model SiOCH: methylated a-SiO₂, 2.8 Si-CH₃ nm⁻², 1.4 OH nm⁻², TaCl5 adsorbed on a full inhibitor layer of (dimethylamino)trimethylsilane (bound by SiMe3(NMe2) + H* → SiC3H9* + C2H7N; 0.7 per nm²), 1.45 nm² cell | HSE06-D3(BJ)//r²SCAN+rVV10 (remark: not checked against measurements; one patch of a glass that a learned potential made; the slab may have a lower form) | molecular adsorption energy (negative if bound): -0.73 eV
Ru (0001), bare, tetrakis(ethylmethylamido)hafnium adsorbed on a full inhibitor layer of acetic acid (bound by AcOH → C2H3O2* + ½ H2; 7.6 per nm²), 1.57 nm² cell | rev-vdW-DF2//r²SCAN+rVV10 (remark: not checked against measurements; the inhibitors move aside, over an unknown barrier) | molecular adsorption energy (negative if bound): -0.58 eV
amorphous Ta₂O₅ film surface with an areal OH density of 4.7/nm², (1-ethyl-1,4-cyclohexadiene)(ethylbenzene)ruthenium adsorbed, 1.27 nm² cell | r²SCAN+rVV10 (remark: not checked against measurements; one patch of a glass that a learned potential made; the slab has a lower form) | molecular adsorption energy (negative if bound): -1.47 eV
W (110), bare, MoOF4 adsorbed on a full inhibitor layer of acetic acid (bound by AcOH → C2H3O2* + ½ H2; 7.4 per nm²), 1.48 nm² cell | r²SCAN+rVV10 (remark: not checked against measurements; the adsorbed precursor is ionized, so this holds only at about one per cell) | molecular adsorption energy (negative if bound): -1.50 eV
bare Mo(110), H2 adsorbed on a full inhibitor layer of aniline (bound by aniline → C6H6N* + ½ H2; 2.6 per nm²), 1.54 nm² cell | rev-vdW-DF2//r²SCAN+rVV10 (remark: r2SCAN+rVV10 missed its lab check on layers' densities and losses) | molecular adsorption energy (negative if bound): -0.06 eV
β-Si₃N₄(0001) with 6.0 OH/nm² and 6.0 NH/nm², MoCl5 adsorbed on a full inhibitor layer of (dimethylamino)trimethylsilane (bound by SiMe3(NMe2) + H* → SiC3H9* + C2H7N; 2.0 per nm²), less one molecule per cell,, 1.50 nm² cell | HSE06-D3(BJ)//r²SCAN+rVV10 (remark: not checked against measurements; the slab has a lower form) | molecular adsorption energy (negative if bound): -1.46 eV
amorphous HfO₂ film surface with an areal OH density of 6.7/nm², dimethylbis(methylcyclopentadienyl)hafnium adsorbed on a full inhibitor layer of (dimethylamino)trimethylsilane (bound by SiMe3(NMe2) + H* → SiC3H9* + C2H7N; 2.5 per nm²), 1.19 nm² cell | rev-vdW-DF2//r²SCAN+rVV10 (remark: not checked against measurements; one patch of a glass that a learned potential made) | molecular adsorption energy (negative if bound): -0.66 eV
Cu (111), bare, acetylacetone (enol) adsorbed, 0.88 nm² cell | optB88-vdW//r²SCAN+rVV10 (remark: not checked against measurements) | molecular adsorption energy (negative if bound): -0.69 eV
amorphous Al₂O₃ film surface with an areal OH density of 7.2/nm², H2O adsorbed on a full inhibitor layer of aniline (bound by aniline + OH* → C6H6N* + H2O; 4.5 per nm²), 1.11 nm² cell | optB88-vdW//r²SCAN+rVV10 (remark: r2SCAN+rVV10 missed its lab check on layers' densities and losses; one patch of a glass that a learned potential made; the slab has a lower form) | molecular adsorption energy (negative if bound): -0.91 eV
TiN(111) covered by a complete O layer continuing the N sublattice, with H on one third of the O atoms, trimethoxy(propyl)silane adsorbed, 0.93 nm² cell | optB88-vdW//r²SCAN+rVV10 (remark: not checked against measurements; includes a surface proton's move) | molecular adsorption energy (negative if bound): -1.44 eV
Si₀.₅Ge₀.₅(100)-2×1 surface with one hydrogen atom bonded to each end of every dimer, aniline adsorbed, 1.22 nm² cell | r²SCAN+rVV10 (remark: not checked against measurements; one random arrangement of the alloy) | molecular adsorption energy (negative if bound): -0.40 eV
amorphous TiO2 with 4.1 OH per nm², HfI4 adsorbed, 1.46 nm² cell | optB88-vdW//r²SCAN+rVV10 (remark: not checked against measurements; one patch of a glass that a learned potential made) | molecular adsorption energy (negative if bound): -2.10 eV
bare Co(0001), bis(ethylcyclopentadienyl)ruthenium adsorbed on a full inhibitor layer of butanal (bound by butanal → C4H7O* + ½ H2; 6.1 per nm²), less one molecule per cell,, 1.47 nm² cell | r²SCAN+rVV10 (remark: not checked against measurements; the reference layer relaxed to a lower form) | molecular adsorption energy (negative if bound): -0.43 eV
2×1-reconstructed Si(100) with both atoms of each dimer terminated by one H apiece, HfCl4 adsorbed on a full inhibitor layer of butylphosphonic acid (bound by BuPO3H2 + H* → PC4H10O3* + H2; 5.1 per nm²), 1.18 nm² cell | HSE06-D3(BJ)//r²SCAN+rVV10 (remark: not checked against measurements) | molecular adsorption energy (negative if bound): -0.47 eV
hydroxylated monoclinic ZrO₂ (-111) surface with a bridging OH density of 4.5 nm⁻², MoO2Cl2 adsorbed on a full inhibitor layer of butylphosphonic acid (bound by BuPO3H2 + OH* → PC4H10O3* + H2O; 4.5 per nm²), 1.33 nm² cell | HSE06-D3(BJ)//r²SCAN+rVV10 (remark: not checked against measurements; the reference layer relaxed to a lower form) | molecular adsorption energy (negative if bound): -0.61 eV